Calculated properties

Mo in solid solution in tetragonal niobium nitride (Nb4N3) in I4/mmm (rich limits from the elemental reference phases or the onset of spontaneous vacancy formation, neglecting secondary compound phases) was studied in r²SCAN (remark: this method missed its lab check), where its equilibrium activation energy for diffusion by the Nb vacancy mechanism, relative to its most stable site (Nb-rich limit) equals 5.16 eV and its activation energy for Nb-vacancy-mediated diffusion at equilibrium under N-rich conditions, referenced to the most stable site equals 3.53 eV.

Within optB86b-vdW on r2SCAN geometries, In in solid solution in trigonal niobium nitride (Nb2N) in P-31m (rich limits from the elemental reference phases or the onset of spontaneous vacancy formation, neglecting secondary compound phases) (remark: the same calculation in r2SCAN missed its lab check) is found to have an equilibrium activation energy for diffusion by the Nb vacancy mechanism, relative to its most stable site (Nb-rich limit) of 6.00 eV and an activation energy for Nb-vacancy-mediated diffusion at equilibrium under N-rich conditions, referenced to the most stable site of 4.43 eV.